Simulation summary

* Bi14CrO24 (#1): HSE06 theoretical band gap 3.03 eV